Computed values

Q: What does ωB97M(2)//PBE0-D3(BJ) give for the gas-phase reaction InH2(SMe) → InH + MeSH (remark: not checked against measurements)?
A: The enthalpy of reaction at 298 K is 88.6 kJ mol⁻¹.

Q: What does PBE0-D3(BJ)//ωB97X-D3(BJ) give for the gas-phase ligand exchange Ru(C2H5)Cp(CO)2 + AlCl3 → RuCpCl(CO)2 + Al(C2H5)Cl2 (remark: not checked against measurements)?
A: The ΔH_rxn at 298 K is 51.3 kJ mol⁻¹.

Q: What does ωB97M-V//PBE0-D3(BJ) give for the gas-phase reaction POCl3 + H2O → POCl2(OH) + HCl (remark: not checked against measurements)?
A: The enthalpy of reaction at 298 K is -44.3 kJ mol⁻¹, the reaction free energy at 298 K and 1 bar is -46 kJ mol⁻¹, the reaction free energy at 500 K and 1 bar is -48 kJ mol⁻¹ and the reaction free energy at 700 K and 1 bar is -49 kJ mol⁻¹.

Q: What does PBE0-D3(BJ)//ωB97X-D3(BJ) give for the ligand-exchange reaction Si(CH₃)₃(N(CH₃)₂) + Zn(C₂H₅)₂ → Si(CH₂CH₃)(CH₃)₂(N(CH₃)₂) + Zn(C₂H₅)(CH₃) in the gas phase (remark: not checked against measurements)?
A: The ΔH_rxn at 298 K is -10.5 kJ mol⁻¹.

Q: What does PW6B95-D3(BJ)//ωB97X-D3(BJ) give for the gas-phase abstraction Ru(cymene)(chd) + H → Ru(cyclo[CH2CHCHCHCHCH])(cymene) + H2 (chd: 1,3-cyclohexadiene, cymene: p-cymene) (remark: the same calculation in ωB97M-V missed its lab check on transition metals' reaction enthalpies)?
A: The ΔH_rxn at 298 K is -82.7 kJ mol⁻¹.

Q: What does CCSD(T)//ωB97X-D3(BJ) give for the gas-phase formation of WOClF₃ and SiH₂ClF from WOF₄ and SiH₂Cl₂ via ligand exchange (remark: not checked against measurements)?
A: The ΔH_rxn at 298 K is -23.6 kJ mol⁻¹.

Q: What does optB88-vdW//PBE0-D3(BJ) give for the gas-phase reaction Al(N(CH3)2)2Cp → Al(N(CH3)2)(CH3N)Cp + CH3 (remark: not checked against measurements)?
A: The enthalpy of reaction at 298 K is 330.0 kJ mol⁻¹.

Task: estimate the PBE0-D3(BJ)//ωB97X-D3(BJ) result for the formation of CuH(acac) and AlH₂(acac) from Cu(acac)2 and AlH₃ by gas-phase ligand exchange (acac: acetylacetonate) (remark: not checked against measurements).
Answer: ΔH_rxn at 298 K -108.9 kJ mol⁻¹

Task: estimate the r²SCAN-D4//PBE0-D3(BJ) result for the gas-phase reaction La(OMe)3 → LaH(OMe)2 + HCHO (remark: not checked against measurements).
Answer: enthalpy of reaction at 298 K 275.7 kJ mol⁻¹

Task: estimate the PBE0-D3(BJ)//ωB97X-D3(BJ) result for the gas-phase reaction Si(CH3)3(N(CH3)2) + Si(OCH3)(OSiH3)3 → Si(CH3)3(OCH3) + Si(OSiH3)3(N(CH3)2) (second reactant: a molecular model of a methoxy group; surface modeled: silica) (remark: not checked against measurements).
Answer: ΔH_rxn at 298 K -6.7 kJ mol⁻¹

Q: What does PW6B95-D3(BJ)//ωB97X-D3(BJ) give for the gas-phase reaction HN(CH3)2 + Si(OCH3)(OSiH3)3 → CH3OH + Si(OSiH3)3(N(CH3)2) (second reactant: a molecular model of a methoxy group; surface modeled: silica) (remark: not checked against measurements)?
A: The ΔH_rxn at 298 K is 44.0 kJ mol⁻¹.

Q: What does r²SCAN-D4//PBE0-D3(BJ) give for the gas-phase reaction CH3C(CH2)NC(CH3)NCCH2 → CH3C(CH2)NCCH2 + CH2CNH (remark: not checked against measurements)?
A: The enthalpy of reaction at 298 K is 120.0 kJ mol⁻¹.

Q: What does ωB97M-V//ωB97X-D3(BJ) give for the gas-phase ligand exchange WH2Cp2 + AlCl3 → WH2CpCl + AlCpCl2 (remark: not checked against measurements)?
A: The ΔH_rxn at 298 K is 171.3 kJ mol⁻¹, the Gibbs free energy change for the reaction at 100 °C and 1 bar is 153.7 kJ mol⁻¹, the Gibbs free energy change for the reaction at 200 °C and 1 bar is 149.2 kJ mol⁻¹, the Gibbs free energy change for the reaction at 300 °C and 1 bar is 144.7 kJ mol⁻¹ and the Gibbs free energy change for the reaction at 400 °C and 1 bar is 140.1 kJ mol⁻¹.

Task: estimate the ωB97M-V//PBE0-D3(BJ) result for the gas-phase reaction Si(CH3)3(N(C(CH3)(NCH(CH3)2))(CH(CH3)2)) → CH3CH(CH3)NC(CH3)NC(CH3)CH3 + SiH(CH3)3 (remark: not checked against measurements).
Answer: enthalpy of reaction at 298 K 129.4 kJ mol⁻¹

Task: estimate the CCSD(T)//PBE0-D3(BJ) result for the gas-phase reaction ZrF4 + H2S → ZrF3(SH) + HF (remark: not checked against measurements).
Answer: enthalpy of reaction at 298 K 89.6 kJ mol⁻¹

Q: What does ωB97M(2)//PBE0-D3(BJ) give for the gas-phase reaction cyclo[CH(SiCl3)CHCHCHCH] → cyclo[C(SiCl2)CHCHCHCH] + HCl (remark: not checked against measurements)?
A: The enthalpy of reaction at 298 K is 298.3 kJ mol⁻¹.